Crystal	Space group	System	Method	Result
Ir4SiGe	Pmn21	+1.8% shear strain between [100] and [001]	HISS	density of states within about 0.4 eV of the Fermi level 0.298 states/eV per atom; energy relative to the unstrained cell 1.839 meV/atom; shear stress 2.445 GPa
CoScBC	Pmc21	-	LDA	density of states within about 0.4 eV of the Fermi level 0.617 states/eV per atom
AuIn3Ag12	Im-3m	-	PBEsol	density of states within about 0.4 eV of the Fermi level 0.272 states/eV per atom
Sc2Ir11AuIn2	I4/mmm	-	LDA (VWN)	density of states within about 0.4 eV of the Fermi level 0.934 states/eV per atom